Calculated properties

crystal	symmetry	method	ρ0λ averaged over transport directions [10⁻¹⁶ Ω m²]	ρλ figure of merit for basal-plane transport [10⁻¹⁶ Ω m²]	(ρλ)_c [10⁻¹⁶ Ω m²]	ν (Hill average)	isotropic aggregate VP [km/s]	polycrystalline shear wave velocity [km/s]
Rh2PtSn	P4/mmm, #123	PBEsol	9.111	9.782	8.011	0.312	5.087	2.660